First-principles data

According to HSE06, Ti2P (P-62m) has a calculated band gap of 0.00 eV.